DFT results

gaseous Ru(allyl)2(cod), cod: 1,5-cyclooctadiene
functional: PBE0-D3(BJ)
permanent electric dipole moment: 0.20 D
highest occupied molecular orbital eigenvalue, ε_HOMO: -6.08 eV
calculated ε_LUMO − ε_HOMO: 5.86 eV
zero-point correction: 861.6 kJ mol⁻¹
entropy at 298 K and standard pressure: 477 J/(mol K)
wavenumber of the strongest IR-active mode in the harmonic approximation: 3009 cm-1

gaseous Ti(C5Me5)(OiPr)3
functional: PBE0-D3(BJ)
permanent electric dipole moment: 1.74 D
highest occupied molecular orbital eigenvalue, ε_HOMO: -6.07 eV
calculated ε_LUMO − ε_HOMO: 5.54 eV
zero-point correction: 1357.8 kJ mol⁻¹
entropy at 298 K and standard pressure: 808 J/(mol K)
wavenumber of the strongest IR-active mode in the harmonic approximation: 1214 cm-1

Ni + Cs system (two neutral atoms in free space), lowest-energy state found, μ > 0 for Cs(δ+) polarity
functional: scalar-relativistic r2SCAN
dipole moment function μ(R) at R = 0.7 Å: 1.74 D
dipole moment function μ(R) at R = 0.8 Å: 0.53 D
dipole moment function μ(R) at R = 0.9 Å: 0.82 D
dipole moment function μ(R) at R = 1 Å: 1.90 D
dipole moment function μ(R) at R = 1.1 Å: 2.87 D
dipole moment function μ(R) at R = 1.2 Å: 3.58 D

gaseous Li(hfac), hfac: hexafluoroacetylacetonato
functional: PBE0-D3(BJ)
permanent electric dipole moment: 4.07 D
highest occupied molecular orbital eigenvalue, ε_HOMO: -7.50 eV
calculated ε_LUMO − ε_HOMO: 5.20 eV
zero-point correction: 179.9 kJ mol⁻¹
entropy at 298 K and standard pressure: 455 J/(mol K)
wavenumber of the strongest IR-active mode in the harmonic approximation: 1191 cm-1

gaseous RhCl3
functional: PBE0-D3(BJ)
remark: a ground state's spin is unsure
permanent electric dipole moment: 1.58 D
highest occupied molecular orbital eigenvalue, ε_HOMO: -8.13 eV
calculated ε_LUMO − ε_HOMO: 3.37 eV
zero-point correction: 9.2 kJ mol⁻¹
entropy at 298 K and standard pressure: 338 J/(mol K)
wavenumber of the strongest IR-active mode in the harmonic approximation: 436 cm-1

gaseous SiHCl, name: chlorosilylene
functional: ωB97M-V without VV10//ωB97X-D3(BJ)
net dipole moment: 1.09 D
isotropic static electronic polarizability: 6.90 Å3

gaseous GeEtCl2, name: dichloro(ethyl)germanium
functional: ωB97M-V without VV10//ωB97X-D3(BJ)
net dipole moment: 2.98 D

gaseous B(SiH3)Cl2
functional: PBE0-D3(BJ)
permanent electric dipole moment: 0.44 D
highest occupied molecular orbital eigenvalue, ε_HOMO: -8.38 eV
calculated ε_LUMO − ε_HOMO: 6.13 eV
zero-point correction: 80.9 kJ mol⁻¹
entropy at 298 K and standard pressure: 343 J/(mol K)
wavenumber of the strongest IR-active mode in the harmonic approximation: 856 cm-1

Re + Bi system (two neutral atoms in free space), lowest-energy state found, μ > 0 for Bi(δ+) polarity
functional: scalar-relativistic r2SCAN
dipole moment function μ(R) at R = 1.6 Å: 0.69 D
dipole moment function μ(R) at R = 1.8 Å: -0.74 D
dipole moment function μ(R) at R = 2 Å: -0.75 D
dipole moment function μ(R) at R = 2.2 Å: -0.63 D
dipole moment function μ(R) at R = 2.4 Å: -0.45 D

Cu + Pb system (two neutral atoms in free space), lowest-energy state found, μ > 0 for Pb(δ+) polarity
functional: scalar-relativistic r2SCAN
dipole moment function μ(R) at R = 0.35 Å: -2.43 D
dipole moment function μ(R) at R = 0.4 Å: -1.92 D
dipole moment function μ(R) at R = 0.45 Å: -4.34 D
dipole moment function μ(R) at R = 0.5 Å: -4.61 D
dipole moment function μ(R) at R = 0.6 Å: -3.12 D
dipole moment function μ(R) at R = 0.7 Å: -1.82 D

gaseous [Y(tBu)3]2
functional: PBE0-D3(BJ)
permanent electric dipole moment: 0.94 D
highest occupied molecular orbital eigenvalue, ε_HOMO: -5.32 eV
calculated ε_LUMO − ε_HOMO: 4.89 eV
zero-point correction: 1886.5 kJ mol⁻¹
entropy at 298 K and standard pressure: 957 J/(mol K)
wavenumber of the strongest IR-active mode in the harmonic approximation: 2951 cm-1

gaseous Zr(CH2SiH2CH2SiH2N(CH3)2)(N(CH3)2)3
functional: ωB97X-D3(BJ)
net dipole moment: 3.00 D

gaseous Ir(cyclo[C(CHCH3)CHCHCHCH])(cod), cod: 1,5-cyclooctadiene
functional: ωB97X-D3(BJ)
net dipole moment: 0.73 D

gaseous YF2, name: yttrium difluoride
functional: ωB97M-V without VV10//ωB97X-D3(BJ)
net dipole moment: 2.86 D

gaseous BeMe2
functional: PBE0-D3(BJ)
permanent electric dipole moment: 0.00 D
highest occupied molecular orbital eigenvalue, ε_HOMO: -8.05 eV
calculated ε_LUMO − ε_HOMO: 7.77 eV
zero-point correction: 187.6 kJ mol⁻¹
entropy at 298 K and standard pressure: 281 J/(mol K)
wavenumber of the strongest IR-active mode in the harmonic approximation: 746 cm-1

gaseous MoO(OH)2F2
functional: ωB97X-D3(BJ)
net dipole moment: 2.76 D

gaseous AlF, name: aluminium monofluoride
functional: ωB97M-V without VV10//ωB97X-D3(BJ)
net dipole moment: 1.66 D

gaseous Mo(cod)(CO)2, name: dicarbonyl(1,5-cyclooctadiene)molybdenum
functional: ωB97M-V without VV10//ωB97X-D3(BJ)
net dipole moment: 4.68 D

an isolated pair of neutral Ca and Cr atoms, lowest electronic state found, positive if the Cr end is positive
functional: scalar-relativistic r2SCAN
dipole moment function μ(R) at R = 1.1 Å: 0.90 D
dipole moment function μ(R) at R = 1.2 Å: 0.35 D
dipole moment function μ(R) at R = 1.3 Å: -0.30 D
dipole moment function μ(R) at R = 1.4 Å: -0.99 D
dipole moment function μ(R) at R = 1.5 Å: -1.68 D
dipole moment function μ(R) at R = 1.6 Å: -4.26 D

gaseous MgCl(hmds), hmds: bis(trimethylsilyl)amido
functional: PBE0-D3(BJ)
permanent electric dipole moment: 2.89 D
highest occupied molecular orbital eigenvalue, ε_HOMO: -6.90 eV
calculated ε_LUMO − ε_HOMO: 5.90 eV
zero-point correction: 601.3 kJ mol⁻¹
entropy at 298 K and standard pressure: 596 J/(mol K)
wavenumber of the strongest IR-active mode in the harmonic approximation: 1070 cm-1

an isolated pair of neutral Ar and Sb atoms, lowest electronic state found, positive if the Sb end is positive
functional: scalar-relativistic r2SCAN
dipole moment function μ(R) at R = 3.25 Å: -0.53 D
dipole moment function μ(R) at R = 3.5 Å: -0.32 D
dipole moment function μ(R) at R = 3.75 Å: -0.18 D

gaseous RuH(BH2O)F4
functional: ωB97X-V
remark: spin-contaminated; a species has a lower, rearranged form
net dipole moment: 3.60 D

gaseous CoCl(OH), name: chloro(hydroxo)cobalt
functional: ωB97M-V without VV10//ωB97X-D3(BJ)
net dipole moment: 1.87 D

gaseous SiMeF2, name: difluoro(methyl)silicon
functional: ωB97M-V without VV10//ωB97X-D3(BJ)
net dipole moment: 2.19 D